First-principles data

Ag7Cd (Fm-3m) was studied in HSE06, where its calculated bandgap energy equals 0.00 eV.

Within HSE06, monoclinic Zn4Cu2La3 (C2/m, No. 12) is found to have a calculated bandgap energy of 0.00 eV.

Within HSE06, rhombohedral Cd4MgS4Te (R3m, No. 160) (+2.4% [0001] uniaxial strain, lateral dimensions fixed) is found to have a calculated bandgap energy of 0.69 eV.

Within PBEsol+D3, orthorhombic K2SiAsP (Ima2, No. 46) is found to have a calculated bandgap energy of 1.01 eV.

tetragonal HfGd3O (P-4m2, No. 115) was studied in HSEsol, where its calculated bandgap energy equals 0.00 eV.

trigonal Ga2Nb4BC (P-31m, No. 162) was studied in PBEsol, where its calculated bandgap energy equals 0.00 eV.

monoclinic W3Ti5C2N2 (C2, No. 5) was studied in N12, where its calculated bandgap energy equals 0.00 eV.

orthorhombic Cd3Zn2SSe4 (Imm2, No. 44) was studied in DD-r2SCANH, where its calculated bandgap energy equals 2.15 eV.

tetragonal BiTi2 (I4/mmm, No. 139) (at a pressure of 6 GPa) was studied in TM, where its calculated bandgap energy equals 0.00 eV.

Within HSE06, Mn4PAs3 (Pm) (+3.6% uniaxial strain along [001], other dimensions held) is found to have a calculated bandgap energy of 0.00 eV.

orthorhombic NpLi3S4 (Fmmm, No. 69) was studied in HSE06 (remark: doubtful), where its calculated bandgap energy equals 0.81 eV.

cubic ZnKRbTe (F-43m, No. 216) was studied in MGGAC, where its calculated bandgap energy equals 2.32 eV.

tetragonal InPt6Ni (P4/mmm, No. 123) (biaxially strained by +1% in the (100) plane) was studied in WC, where its calculated bandgap energy equals 0.00 eV.

Within LDA, rhombohedral ZnHgMg2S4 (R3m, No. 160) (ordered R3m structure with 10% unlike-atom pairs) is found to have a calculated bandgap energy of 0.64 eV.

rhombohedral TlAgNa2F6 (R3, No. 146) was studied in vdW-DF3-opt1, where its calculated bandgap energy equals 1.11 eV.

tetragonal FeCuS2 (I-4, No. 82) (+3% strain applied along the [001] axis) was studied in r2SCAN, where its calculated bandgap energy equals 0.31 eV. In the lab, unstrained FeCuS2 (chalcopyrite, I-42d) shows a band gap of 0.53 eV.